{"compound": "MgF2", "space_group": "No. 136", "system": "rutile-type, pulled along [001] with all other stress components at zero", "method": "r2SCAN meta-GGA", "remark": "past the first instability in r2SCAN", "E_strain at tensile strain ε = 35% [meV per atom]": 378.1, "E_strain at tensile strain ε = 37.5% [meV per atom]": 413.8, "E_strain at tensile strain ε = 40% [meV per atom]": 448.9}
{"compound": "Co", "space_group": "No. 194", "system": "tensile loading in the [2-1-13] direction, uniaxial stress state", "method": "DFT (PBEsol)", "E_strain at tensile strain ε = 1% [meV per atom]": 1.0, "E_strain at tensile strain ε = 2.5% [meV per atom]": 6.3, "E_strain at tensile strain ε = 5% [meV per atom]": 23.2, "E_strain at tensile strain ε = 7.5% [meV per atom]": 47.9}